DFT results

DFT-r2SCAN run on Cu₄ZrTe₄(101) surface (space group I4̄2m, no. 121) finished: VBM depth below vacuum = 4.86 eV
r2SCAN+rVV10 run on AgCdGaTe₃(310) surface (space group C222₁, no. 20) finished: VBM depth below vacuum = 5.33 eV
DFT-r2SCAN run on BaY2S4 (space group Pnma), (100) surface finished: VBM depth below vacuum = 4.76 eV
r2SCAN+U run on V₃O₅(001) surface (space group P2/c, no. 13) finished: VBM depth below vacuum = 5.16 eV
r2SCAN+U run on wolframite-type MnMoO₄(010) surface finished: VBM depth below vacuum = 6.05 eV
r2SCAN+rVV10 run on Bi₃SbTe₆(0001) surface (space group R3̄m, no. 166) finished: VBM depth below vacuum = 5.51 eV
r2SCAN+D4 run on ScSbS3 (space group R-3m), (0001) surface finished: VBM depth below vacuum = 6.75 eV
DFT-r2SCAN run on thortveitite (Sc₂Si₂O₇), (110) face finished: VBM depth below vacuum = 7.48 eV